Calculations on sulfur interstitial migration in orthorhombic Sc6SbS4 in #63 (path: the easiest) with r²SCAN on a learned potential's paths yield a migration barrier of 1.38 eV.
Calculations on the hydrogen-vacancy pair (H_i–V_Si) in zinc-blende SiC with hybrid DFT (HSE06) (remark: v_Si–H_i can rearrange into a lower defect; v_Si can rearrange into a lower defect) yield a binding energy (positive if they attract) (Fermi level at mid-gap) of 3.71 eV, a binding energy (positive if they attract) (Fermi level at the conduction band's bottom) of 3.70 eV and a binding energy (positive if they attract) (between neutral defects) of 4.82 eV.
Calculations on the (001) surface of Ba3SrIr2O9 in C2/c (ending in half a plane of BaO over O and Ir) with DFT (r2SCAN) yield an outer atoms move out from slab middle (O) of 0.33 Å and an outer atoms move out from slab middle (Ba) of 0.25 Å.
Calculations on the oxygen vacancy in monoclinic HfZrO4 in #4 (site 2a at 0.43 0.14 0.37, in the growth that favours it most) with r²SCAN with HSE06 band edges (remark: further charges may be stable) yield a formation energy with Fermi level at valence band top (charge +2) of -6.36 eV, a formation energy with Fermi level at valence band top (charge +1) of -2.84 eV, a formation energy with Fermi level at valence band top (charge 0) of 1.20 eV, a formation energy with Fermi level at valence band top (charge -1) of 6.11 eV and a formation energy with Fermi level at valence band top (charge -2) of 11.09 eV.
Calculations on the L21 Pd2ZrAl(100) surface (top layer a half layer of Pd, then ZrAl) with DFT (r2SCAN) yield a surface energy of 1.8 J/m2.
Calculations on a chemically disordered alloy of MgTixGe1−xO3 (x = 0.75) in #148 with DFT (r2SCAN) yield an energy of formation of -3.0 eV/atom.
Calculations on the hydrogen-nitrogen pair (H_i–N_O) in anatase TiO2 with hybrid DFT (HSE06) yield a net spin moment (charge 0) of 0 μB.
With r²SCAN+rVV10 with HSE06 band edges, we obtain for a dysprosium-on-zinc substitution in tetragonal Zn2TeSe in #122 (in the growth that favours it most) (remark: further charges may be stable) a formation energy with Fermi level at valence band top (charge +1) of 0.49 eV, a formation energy with Fermi level at valence band top (charge -1) of 4.83 eV and a formation energy with Fermi level at valence band top (charge -2) of 7.79 eV.
Calculations on a chemically disordered alloy of Ag2.25Cu0.75PS4 in #31 with hybrid DFT (HSE06) yield a theoretical band gap of 2.3 eV.
With DFT (r2SCAN), we obtain for the lithium-calcium pair (Li_i–Ca_Hf) in monoclinic HfO2 (remark: at or just beyond a band edge in HSE06) a transition level above valence band (-1/-2) of 4.90 eV.
With r²SCAN+rVV10 with HSE06 band edges, we obtain for C on P's site in Rb2Zn2AsP in P-6m2 (in the growth that favours it most) (remark: further charges may be stable) a formation energy with Fermi level at valence band top (charge 0) of 3.64 eV and a formation energy with Fermi level at valence band top (charge -1) of 3.74 eV.
Calculations on the trigonal Ta10Ga6C(0001) surface in #162 (top layer 2 Ta, then Ta3Ga3 and, on the other side, top layer Ta3Ga3, then Ta2C) with DFT (r2SCAN) yield a mean surface energy of 2.46 J/m² and a mean tensile surface stress averaged over directions of 3.1 N/m.
Calculations on the (110) surface of Cs2CoF6 in Fm-3m (ending in 2 F over Cs2CoF2) with r²SCAN+U yield a surface energy of 0.2 J/m2.
Calculations on the tetragonal W2FeB2(201) surface in #127 (top layer B, then W) with DFT (r2SCAN) yield a tensile surface stress averaged over directions of 4.7 N/m.
Calculations on orthorhombic Sc4TeS2 in #63 with DFT (r2SCAN) yield a volume of 20 Å³/atom.
With DFT (r2SCAN), we obtain for a chemically disordered alloy of MoxNb1−xSi2 (x = 0.238) in #180 a mixing energy of 7.1 meV/atom, an interaction parameter of 0.118 eV per shared site, a net spin moment of 0.00 μB/atom, a density of 5.82 g/cm³ and a volume above Vegard's law of 0.0 %.